Simulation summary

hafnium zirconium titanium sulfide (Hf₂ZrTiS₈) [P2/m]; PBE+D3(BJ); formation energy referenced to the P3̄m1 phases of HfZrS₄ and HfTiS₄ 2.555 meV atom⁻¹